DFT results

With HSE06, we obtain for the (11-1) surface plane of dolerophanite (copper oxysulfate) (top layer a half-occupied layer of Cu, then O, O, S and CuO2, from the bulk band edges) an electron affinity of 4.47 eV.
With r2SCAN+U, we obtain for Cu2CoSiO5(001) surface (space group C2/m) (top layer O, then 2 Cu, from the bulk band edges) an electron affinity of 4.59 eV.
Calculations on NaPrTe2(100) surface (space group Fd-3m) (top layer NaPrTe2, then NaPrTe2, from the bulk band edges) with r2SCAN+rVV10 (remark: 4f levels left out) yield an electron affinity of 3.72 eV.
Calculations on the (001) surface of MgCd2ZnSe4 (space group I-4) (ending in Mg (out of MgCd) over 2 Se, from the bulk band edges) with r2SCAN+rVV10 yield an electron affinity of 5.54 eV.
Calculations on the (2-21) surface of Ca4ZrN4 (space group P-1) (ending in Ca4ZrN4 over Ca4ZrN4, from the bulk band edges) with HSE06 yield an electron affinity of 0.93 eV.
Calculations on BaCa(O2)2(110) surface (space group P-1) (top layer O, then O and BaCa, from the bulk band edges) with r2SCAN yield an electron affinity of 0.73 eV.
Calculations on the (101) surface plane of KO3 (potassium ozonide) (space group I4/mcm) (top layer O, then O and K2O2, from the bulk band edges) with r2SCAN yield an electron affinity of 3.77 eV.
With HSE06, we obtain for LiBa2ReN4(100) surface (space group P21/m) (top layer 2 N, then Ba, from the bulk band edges) an electron affinity of 2.09 eV.
With r2SCAN+rVV10, we obtain for BaSrMgSbP(100) surface (space group Cmc21) (top layer BaSrMgSbP, then BaSrMgSbP, from the bulk band edges) an electron affinity of 2.47 eV.
Calculations on Ba4Ti3O10(010) surface (space group Fmm2) (top layer BaO, then TiO2, from the bulk band edges) with HSE06 yield an electron affinity of 0.08 eV.
With r2SCAN+rVV10, we obtain for the (010) surface plane of NaInI4 (sodium tetraiodoindate) (space group P21/c) (top layer 2 I (out of 3 I), then I, In, I (out of 3 I) and 2 Na, from the bulk band edges) an electron affinity of 4.05 eV.
With r2SCAN, we obtain for the (010) surface of MnAl2Se2S2 (space group C2) (ending in half a plane of Al over 2 S, from the bulk band edges) an electron affinity of 4.74 eV.
With HSE06, we obtain for the (001) surface of AgInGa4Te8 (space group C2) (ending in half a plane of Te over Te and AgGa, from the bulk band edges) an electron affinity of 5.06 eV.
Calculations on paralstonite barium calcium carbonate(11-22) surface (top layer O, then 2 O, O, O and CaC, from the bulk band edges) with r2SCAN yield an electron affinity of 1.20 eV.
Calculations on In3GaO6(11-20) surface (space group R-3) (top layer In, then O, from the bulk band edges) with r2SCAN yield an electron affinity of 4.22 eV.
Calculations on the (111) surface of MgVO3 (space group Cmcm) (ending in O over O and MgV, from the bulk band edges) with r2SCAN yield an electron affinity of 2.63 eV.
With r2SCAN+rVV10, we obtain for C18H12F4MnN2O6(10-1) surface (space group P-1) (top layer H (out of CH), then HO2F (out of CH2O2F), F (out of CNF), C and 2 C, from the bulk band edges) an electron affinity of 3.96 eV.
With r2SCAN+U, we obtain for CaV2O4(110) surface (space group C2221) (top layer O, then 2 V, from the bulk band edges) an electron affinity of 2.68 eV.
With HSE06, we obtain for Bi14Mo5O36(100) surface (space group C2) (top layer O, then BiO, from the bulk band edges) an electron affinity of 3.50 eV.
Calculations on ZnGeAsP(010) surface (space group Cc) (top layer ZnGeAsP, then ZnGeAsP, from the bulk band edges) with r2SCAN yield an electron affinity of 4.03 eV.
With HSE06, we obtain for Al2Te2Se(110) surface (space group Imm2) (top layer Te, then Al, from the bulk band edges) an electron affinity of 3.57 eV.
With r2SCAN+rVV10, we obtain for the (40-1) surface plane of Bi2Se3 (bismuth selenide) (space group C2/m) (top layer Se, then Bi, Se, Bi and Se, from the bulk band edges) an electron affinity of 4.59 eV.
Calculations on Ag2MgSnSe4(001) surface (space group I-42m) (top layer a half-occupied layer of Ag, then 2 Se, from the bulk band edges) with HSE06 yield an electron affinity of 4.55 eV.
With HSE06, we obtain for LaMoO4(110) surface (space group Cmcm) (top layer 2 O, then Mo, from the bulk band edges) an electron affinity of 3.42 eV.
Calculations on the (101) surface of SrBi2Ta2O9 (space group I4/mmm) (ending in half a plane of O over Sr, from the bulk band edges) with HSE06 yield an electron affinity of 2.03 eV. Measurements on SrBi2Ta2O9 (Cmc21) find an electron affinity of 3.4 eV (film, XPS).
With r2SCAN, we obtain for Y6IrO12(11-20) surface (space group R-3) (top layer Y, then O, from the bulk band edges) an electron affinity of 3.05 eV.
Calculations on Dy2Mo2O7(100) surface (space group I41/a) (top layer a half-occupied layer of O, then a half-occupied layer of DyMo, a half-occupied layer of O and DyMoO3, from the bulk band edges) with r2SCAN+U (remark: 4f levels left out) yield an electron affinity of 3.38 eV.
With HSE06, we obtain for the (001) surface of C6H18MnN4Se3Sn (space group P-1) (ending in H over 2 H, from the bulk band edges) an electron affinity of 1.93 eV.
Calculations on the (01-12) surface plane of MnPSe3 (manganese phosphorus triselenide) (space group R-3) (top layer P, then 2 Se, from the bulk band edges) with HSE06 yield an electron affinity of 3.84 eV.
With r2SCAN, we obtain for Cs3PuO4(OH)2·3H2O(100) surface (space group C2/c) (top layer a half-occupied layer of CsO, then H, from the bulk band edges) an electron affinity of 2.67 eV.
With HSE06, we obtain for Ca2PtRhO6(001) surface (space group C2/m) (top layer CaO, then O, from the bulk band edges) an electron affinity of 3.20 eV.
With r2SCAN, we obtain for YNiSb(111) surface (space group F-43m) (top layer Sb, then Ni, from the bulk band edges) an electron affinity of 4.68 eV.